{"formula": "bond scission in CHCHC* to give CHC* and CH* on the CoSi(100) slab terminated by Co and Si and precovered with silicon at 16.2 atoms/nm²", "case": "lateral cell area: 1.17 nm²", "xc": "optB88-vdW//rev-vdW-DF2", "remark": "the same calculation in rev-vdW-DF2 missed its lab check on clean surfaces' barriers; the surface itself rearranges; the layer rearranges into a lower form than its reference; the layer is metastable; only an estimate, as no saddle converged", "activation barrier from the adsorbed reactant [eV]": 1.34, "reverse activation barrier from the separately adsorbed products [eV]": 2.00, "energy of the transition state less that on the clean surface, both relative to the gas [eV]": -1.42}
{"formula": "the reaction cyclo[CH(O)CHCHCHCHCH]* → cyclo[CCHCH(O)CHCHCH]* + H* on Mo(321)", "xc": "rev-vdW-DF2", "remark": "this method missed its lab check", "activation barrier from the adsorbed reactant [eV]": 1.12}
{"formula": "bond scission of adsorbed CH3C(O)CC(CH3)O that gives CH3C(O)CC(CH2)O* and H* on iridium (211)", "xc": "r2SCAN+rVV10//rev-vdW-DF2", "remark": "the same calculation in rev-vdW-DF2 missed its lab check; the barrier may be too low, as DFT didn't follow the whole path", "activation barrier from the adsorbed reactant [eV]": 0.89}
{"formula": "SiH2F* dissociation to SiHF* + H* on Si-terminated PtSi(011) (cell axes ordered b < a < c)", "xc": "rev-vdW-DF2", "remark": "this method missed its lab check", "activation barrier from the adsorbed reactant [eV]": 0.42}
{"formula": "the reaction cyclo[CH2CH2CH2CH2CH]* → cyclo[CH2CH2CH2CHCH]* + H* on Sc/Si-terminated ScSi(010) (axes c < a < b)", "xc": "rev-vdW-DF2", "remark": "this method missed its lab check; the program warned about an electronic state", "activation barrier from the adsorbed reactant [eV]": 0.73}
{"formula": "reaction cyclo[CH2CH2CH2CHCH2CH2CHCH]* → cod* + H* on Al/Ir-terminated IrAl(110)", "case": "cod: 1,5-cyclooctadiene", "xc": "optB88-vdW//rev-vdW-DF2", "remark": "the same calculation in rev-vdW-DF2 missed its lab check; the barrier may be too low, as DFT didn't follow the whole path", "activation barrier from the adsorbed reactant [eV]": 0.78}
{"formula": "CH2CH* dissociation to C2H2* + H* over the hexagonal MoSi2(10-11) surface with Si termination", "xc": "rev-vdW-DF2", "remark": "this method missed its lab check; the saddle has no imaginary mode on a rigid slab; the barrier may be too low, as DFT didn't follow the whole path", "activation barrier from the adsorbed reactant [eV]": 0.81}
{"formula": "surface reaction Ti(NH3)Br2_ads → Ti(NH3)Br_ads + Br_ads on TiN(100), N/Ti termination", "xc": "optB88-vdW//rev-vdW-DF2", "remark": "the same calculation in rev-vdW-DF2 missed its lab check; the top lies below the separated reactants or products", "activation barrier from the adsorbed reactant [eV]": 0.84}
{"formula": "reaction NiO(dmap)* → Ni(dmap)* + O* on Ni(111)", "case": "dmap: 1-dimethylamino-2-propoxide", "xc": "r2SCAN+rVV10//rev-vdW-DF2", "remark": "the same calculation in rev-vdW-DF2 missed its lab check", "activation barrier from the adsorbed reactant [eV]": 0.36}
{"formula": "the reaction CH2OH* → CH2* + OH* on Ru/Si-terminated CsCl-type RuSi(110)", "xc": "rev-vdW-DF2", "remark": "this method missed its lab check", "activation barrier from the adsorbed reactant [eV]": 0.37}
{"formula": "reaction Ti(N(CH3)2)2(Cp)* → Ti(N(CH3)2)(Cp)* + N(CH3)2* on Si-terminated C54-TiSi2(111)", "xc": "RPBE//rev-vdW-DF2", "activation barrier from the adsorbed reactant [eV]": 0.15}
{"formula": "surface decomposition of SiBrI* to SiI* + Br* on the Si termination of Mo3Si(110)", "xc": "RPBE//rev-vdW-DF2", "activation barrier from the adsorbed reactant [eV]": 0.35}
{"formula": "CCHCHCC* dissociation into CCHCHC* and C* on Ru(0001)", "xc": "r2SCAN+rVV10//rev-vdW-DF2", "remark": "the same calculation in rev-vdW-DF2 missed its lab check", "activation barrier from the adsorbed reactant [eV]": 1.14}
{"formula": "surface reaction CH2OH_ads → HCHO_ads + H_ads on NiSi(111), Ni/Si termination", "xc": "r2SCAN+rVV10//rev-vdW-DF2", "remark": "the same calculation in rev-vdW-DF2 missed its lab check", "activation barrier from the adsorbed reactant [eV]": 0.31}
{"formula": "the reaction SiCl3OC(CH3)(CHC(CH3)(O))* → SiCl2OC(CH3)(CHC(CH3)(O))* + Cl* on Si-terminated CoSi2(111)", "xc": "RPBE//rev-vdW-DF2", "remark": "a lower, chelated state may have been missed; the reactant is unbound in this method, so this means little", "activation barrier from the adsorbed reactant [eV]": 1.34}
{"formula": "cyclo[CCCH2CH2CHCHCH2CH]* → cyclo[CCCH2CH2CCHCH2CH]* + H* on Rh(211)", "xc": "rev-vdW-DF2", "remark": "this method missed its lab check", "activation barrier from the adsorbed reactant [eV]": 0.77}